Simulation summary

r2SCAN+rVV10 run on Cu(100) (clean surface), surface Cu atom (bonded to 8 Cu, and to Mo of the adsorbate; level with the adsorbate-free surface's top heavy atom) beside reacted MoO2Cl2 (split into ClMoO2 (on Cu) and Cl (on Cu)), at a coverage of 0.99/nm² (remark: other products may be lower) finished: shortest bond length Cu-Cu = 2.44 Å, longest bond length Cu-Cu = 2.65 Å, bond length Cu-Mo (to the adsorbate) = 2.44 Å